DFT results

Hf1 S1 Se2 (P2_1/m) by HSE06 -> calculated smallest direct gap 1.28 eV, calculated electronic band gap E_g with SOC included 1.03 eV, calculated direct band gap with SOC 1.22 eV